Compound	Case	Functional	Remark	Energy of the transition state relative to the gas-phase reactant [eV]
transfer of one hydrogen atom from CH₃OH* to the surface, leaving CH₃O*, on Ir(211) initially covered with 1.6 Cp rings/nm²	surface cell area 1.82 nm²	rev-vdW-DF2	this method missed its lab check on clean surfaces' barriers; any barrier to entering the layer is left out	-0.29
NH₃* → NH₂* + H* on Ru(101̄5) with 2.4 Me-amd per nm²	1.69 nm² cell, Me-amd: N,N'-dimethylacetamidinate	optB88-vdW//rev-vdW-DF2	the same calculation in rev-vdW-DF2 missed its lab check on clean surfaces' barriers; any barrier to entering the layer is left out	0.24
reaction Mo(CH2CHCH2)Cp(CO)2* → Mo(CH2CHCH2)(CO)2* + (Cp)* on Mo(321) precovered with 10.8 NH per nm²	surface cell area 1.67 nm²	RPBE//rev-vdW-DF2	the path may rise further; only an estimate, as no saddle converged	3.04